Formula	Symmetry	Case	Functional	Linear absorption coefficient at a wavelength of 419 nm [per μm]	Maximum theoretical power conversion efficiency (PCE) of a solar absorber layer 500 nm thick [%]	Electronic contribution to the relative permittivity at the independent-particle level
Ta₂O₃Cl₃	Amm2	gap: G0W0, wavelength: 419, thickness: 500	r²SCAN with independent particles and G0W0's gap	1.36	3.6	3.52